| formula | space group | system | theory | calculated band gap E$_g$ [eV] | observed |
|---|---|---|---|---|---|
| Y$_3$GaAlN$_5$ | Cm, monoclinic | - | PBEsol | 0.90 | - |
| ordered Ge$_{0.25}$Si$_{0.75}$O$_2$ | Fmm2, orthorhombic | - | HSE06@PBE | 6.71 | - |
| W$_2$AuAl$_5$ | P4/mmm, tetragonal | P = 10 GPa | LDA | 0.00 | - |
| Cd$_4$SiS$_6$ | Cc, monoclinic | applied [010]–[001] shear of +1.5% | HSE06@PBE | 2.52 | unstrained Cd4SiS6 (monoclinic, Cc): band gap 2.75 eV |
| Mg$_6$ZnO$_7$ | R$\bar{3}$m, rhombohedral | +1% uniaxial deformation along [11$\bar{2}$0] | PBEsol | 3.42 | - |
| ordered W$_{0.5}$Mo$_{0.5}$O$_3$ | - | two-dimensional crystal, biaxially strained in plane by +1.6% | PBE | 1.50 | - |
| ordered ZnS$_{0.8}$Se$_{0.2}$ | I$\bar{4}$m2, tetragonal | - | optB86b-vdW+U | 2.32 | - |
| BeCdNCl | P3m1, trigonal | P = 20 GPa | GW (G₀W₀@PBE) | 1.39 | - |
| TiSF$_2$ | P4/mmm, tetragonal | - | HSE06 | 0.67 | - |
| ordered In$_{0.75}$Al$_{0.25}$N | P3m1, trigonal | - | PBEsol0 | 1.93 | - |
| Mg$_4$ScNbO$_8$ | I$\bar{4}$, tetragonal | lattice fixed to that of Mg$_4$AlNbO$_8$ | LDA | 3.25 | - |
| Ba$_2$InNbO$_6$ | P4/mmm, tetragonal | biaxially strained by +1% in the (001) plane | HSE06@PBE | 2.04 | - |